[HSE06] B2 MnPd, -1.2% isotropic strain within the (001) plane (remark: not the ground state): computed band gap = 0.00 eV [lab value: unstrained MnPd (P4/mmm): band gap = 0 eV (metallic, no gap)]
[r²SCAN] hafnium orthosilicate [#141], -1% isotropic strain within the (110) plane: computed band gap = 6.02 eV [lab value: unstrained HfSiO4 (amorphous): band gap = 6.0 eV]
[LDA (VWN)] zinc diiodide [#164]: computed band gap = 1.79 eV [lab value: ZnI2 (I41/acd): band gap = 4.75 eV]
[MN15] germanium(IV) selenide [#122], -3% isotropic strain within the (110) plane: computed band gap = 4.08 eV [lab value: unstrained GeSe2 (amorphous): optical gap = 2.1 eV (298 K)]
[HSE06] ZnCd4Se5 [#82]: computed band gap = 1.60 eV
[PBEsol] BaNiZnF6 [P312]: computed band gap = 1.70 eV
[r²SCAN+SOC] NiAu2CuSn2 [Immm], +1.5% uniaxial strain along [001]: computed band gap = 0.00 eV
[r²SCAN] K6Zn3O [C2/m], on the lattice of K6Hg3O: computed band gap = 0.00 eV
[HISS+SOC] MgInCu [#129]: computed band gap = 0.00 eV
[HSE06] ZnAl4Sb4S [#160], +2.25% shear deformation between [0001] and [1-100]: computed band gap = 1.08 eV
[SCAN+rVV10] zirconium(IV) telluride [#166], under 3 GPa pressure: computed band gap = 0.00 eV
[QSGW] MgSnO3 [P21/m]: computed band gap = 5.10 eV [lab value: MgSnO3 (phase not stated): optical gap = 3.38 eV (film, direct allowed, spray-deposited from 1:1 Mg:Sn solution, annealed at 500 C, Tauc plot)]
[LDA] RbSiH2 [#5]: computed band gap = 2.06 eV
[PBEsol] NbFeNiSi2 [#119]: computed band gap = 0.00 eV
[DD-RSH-CAM+SOC] Ag2VPO6 [C2/m], at 6 GPa: computed band gap = 4.43 eV
[vdW-DF-C09] Hf2Sn [I4/mcm], on the lattice of Hf2Ge: computed band gap = 0.00 eV